Simulation summary

Task: estimate the PET-OMat-S+D3(BJ) (machine-learned potential) result for neutral $\mathrm{Li_{i}}$ in WMoS$_3$Se (space group P3m1) (24-atom cell, μ$_i$ = μ$_i$(pure element)).
Answer: formation energy E$_f$ -1.37 eV

Q: What does SevenNet-0 (machine-learned potential) give for neutral $\mathrm{Vac_{Nb}}$ in potassium niobate (space group Pm) (30-atom cell, μ$_i$ = μ$_i$(pure element))?
A: The formation energy E$_f$ is 12.32 eV.

Task: estimate the DFT-PBE result for neutral $\mathrm{S_{Se}}$ in a sheet of TiSSe (36-atom cell, μ$_i$ = μ$_i$(pure element)).
Answer: formation energy E$_f$ -0.29 eV

Q: What does DFT-r2SCAN give for a neutral Ta vacancy in TaNb4N5 (space group P-6m2) (40-atom cell, from the pure elements)?
A: The formation energy E$_f$ is 3.87 eV.

Task: estimate the DFT-PBEsol result for neutral $\mathrm{Vac_{Zn}}$ in MgZnSSe (space group P3m1) (36-atom cell, μ$_i$ = μ$_i$(pure element)).
Answer: formation energy E$_f$ 3.98 eV

Task: estimate the PET-MAD-S 1.6 (machine-learned potential) result for neutral $\mathrm{Te_{Se}}$ (site 5 of 5) in Cd$_5$HgSe$_5$Te (space group P3m1) (36-atom cell, μ$_i$ = μ$_i$(pure element)).
Answer: formation energy E$_f$ 0.44 eV

Q: What does DFT-r2SCAN give for neutral $\mathrm{Vac_{Ti}}$ (next to 1 C and 5 N) in Ti$_5$CN$_4$ (space group C2/m) (30-atom cell, μ$_i$ = μ$_i$(pure element))?
A: The formation energy E$_f$ is 3.87 eV.

Task: estimate the DFT-PBE result for neutral $\mathrm{N_{i}}$ in zirconium disilicide (space group Fddd) (36-atom simulation cell, Si-rich chemical potentials).
Answer: formation energy E$_f$ 0.23 eV

Task: estimate the DFT (LDA) result for neutral $\mathrm{Vac_{O}}$ (next to 3 Mg and 3 Zn) in Mg$_2$ZnO$_3$ (space group P$\bar{3}$m1) (in-plane biaxial strain of +1.2%, (0001) orientation (pseudocubic {111}), 24-atom simulation cell, elemental phases as reference).
Answer: formation energy E$_f$ 5.93 eV

Task: estimate the DFT-PBE result for neutral $\mathrm{Vac_{Sn}}$ in Li$_4$Cd$_2$PbSn (space group R$\bar{3}$m) (32-atom cell, μ$_i$ = μ$_i$(pure element)) (remark: doubtful).
Answer: formation energy E$_f$ 1.15 eV

Q: What does SevenNet-l3i5+D3(BJ) (machine-learned potential) give for neutral $\mathrm{Vac_{Ti}}$ in BST50 (space group Imm2) (30-atom cell, μ$_i$ = μ$_i$(pure element))?
A: The formation energy E$_f$ is 14.29 eV.

Q: What does SCAN give for neutral $\mathrm{Vac_{Al}}$ in manganese aluminate spinel (space group Fd$\bar{3}$m) (28-atom cell, μ$_i$ = μ$_i$(pure element)) (remark: doubtful: it includes the strain energy of another functional's geometry)?
A: The formation energy E$_f$ is 8.26 eV.

Task: estimate the MACE-MPA-0 (machine-learned potential) result for neutral $\mathrm{Vac_{Cu}}$ in RuCuAl$_4$ (space group I422) (24-atom cell, μ$_i$ = μ$_i$(pure element)).
Answer: formation energy E$_f$ 0.93 eV

Task: estimate the MACE-MPA-0+D3(BJ) (machine-learned potential) result for neutral $\mathrm{Vac_{O}}$ in lithium indium oxide (space group I4$_1$/amd) (in-plane strain: +1.2% biaxial, plane: (001), cell size: 32 atoms, μ$_i$ = μ$_i$(pure element)).
Answer: formation energy E$_f$ 4.72 eV

Q: What does DFT-PBE give for a neutral As vacancy (site 2 of 2) in Ga4PAs2Sb (space group Pmm2) (32-atom cell, from the pure elements) (remark: doubtful: it includes the strain energy of another functional's geometry)?
A: The formation energy E$_f$ is 2.43 eV.

Task: estimate the PET-OMAD-S (machine-learned potential) result for a neutral Ge vacancy in Si4GeC3 (space group P-43m) (32-atom cell, from the pure elements).
Answer: formation energy E$_f$ 0.90 eV

Q: What does PET-OMat-S (machine-learned potential) give for a neutral Rh vacancy in BaRh2 (space group Fd-3m) (24-atom cell, Ba-rich)?
A: The formation energy E$_f$ is 0.48 eV.

Task: estimate the SCAN result for neutral $\mathrm{Vac_{Rb}}$ in rubidium hexafluorostannate (space group P$\bar{3}$) (27-atom cell, μ$_i$ = μ$_i$(pure element)) (remark: doubtful: it includes the strain energy of another functional's geometry).
Answer: formation energy E$_f$ 7.92 eV

Q: What does rSCAN give for neutral $\mathrm{Ge_{i}}$ in SnSiGe$_2$ (space group R3m) (28-atom cell, μ$_i$ = μ$_i$(pure element)) (remark: doubtful: it includes the strain energy of another functional's geometry)?
A: The formation energy E$_f$ is 2.99 eV.

Task: estimate the DFT-PBEsol result for neutral $\mathrm{Vac_{Co}}$ in CoCu (space group R$\bar{3}$m) (32-atom simulation cell, Co-rich chemical potentials).
Answer: formation energy E$_f$ 1.44 eV

Task: estimate the DFT-PBEsol result for neutral $\mathrm{Th_{i}}$ in ThRh$_3$ (space group Pm$\bar{3}$m) (32-atom simulation cell, Th-rich chemical potentials) (remark: doubtful).
Answer: formation energy E$_f$ 0.52 eV

Task: estimate the DFT (LDA) result for neutral $\mathrm{S_{Mo}}$ (site 4 of 4) in Mo$_4$S$_6$TeSe (space group Cm) (24-atom cell, μ$_i$ = μ$_i$(pure element)).
Answer: formation energy E$_f$ 4.64 eV

Task: estimate the DFT-PBEsol result for neutral $\mathrm{Vac_{Si}}$ in La$_2$Al$_3$Si (space group P$\bar{6}$m2) (24-atom cell, μ$_i$ = μ$_i$(pure element)).
Answer: formation energy E$_f$ 2.38 eV

Task: estimate the DFT (LDA) result for neutral $\mathrm{O_{i}}$ in Sn$_2$GeSi (space group P3m1) (32-atom cell, μ$_i$ = μ$_i$(pure element)) (remark: doubtful: it includes the strain energy of another functional's geometry).
Answer: formation energy E$_f$ -2.79 eV

Q: What does DFT-PBEsol give for neutral $\mathrm{O_{i}}$ in Ba$_2$NbTiO$_6$ (space group P4/mmm) (30-atom cell, μ$_i$ = μ$_i$(pure element))?
A: The formation energy E$_f$ is -0.29 eV.

Q: What does DFT-PBE give for neutral $\mathrm{Hf_{Ge}}$ (site 2 of 2) in HfZrGe$_2$O$_8$ (space group I$\bar{4}$) (24-atom cell, μ$_i$ = μ$_i$(pure element)) (remark: doubtful)?
A: The formation energy E$_f$ is -5.14 eV.

Q: What does SevenNet-0+D3(BJ) (machine-learned potential) give for neutral $\mathrm{Ge_{Si}}$ (site 1 of 2) in SnSi$_7$Ge$_8$ (space group I$\bar{4}$m2) (32-atom cell, μ$_i$ = μ$_i$(pure element))?
A: The formation energy E$_f$ is -0.02 eV.

Q: What does PBE+D4 give for a neutral In-on-As antisite (next to 3 Ga and 1 In) in InGaAs2 (space group P3m1) (36-atom cell, from the pure elements) (remark: doubtful: it includes the strain energy of another functional's geometry)?
A: The formation energy E$_f$ is 2.05 eV.

Task: estimate the SevenNet-0 (machine-learned potential) result for a neutral Te-on-Se antisite in a sheet of ScSbSeTe2 (35-atom cell, from the pure elements).
Answer: formation energy E$_f$ 0.11 eV

Task: estimate the PBE+D3(BJ) result for a neutral Nb vacancy (site 1 of 3) in TaNb3S4Se4 (space group P3m1) (36-atom cell, from the pure elements).
Answer: formation energy E$_f$ 5.51 eV

Q: What does DFT-PBE give for a neutral Al vacancy (site 5 of 5) in GaAl5N6 (space group Cm) (36-atom cell, from the pure elements) (remark: doubtful: it includes the strain energy of another functional's geometry)?
A: The formation energy E$_f$ is 9.20 eV.

Task: estimate the DFT-PBE result for neutral $\mathrm{H_{i}}$ in Ge$_3$C (space group P3m1) (36-atom simulation cell, Ge-rich chemical potentials) (remark: doubtful: it includes the strain energy of another functional's geometry).
Answer: formation energy E$_f$ 0.17 eV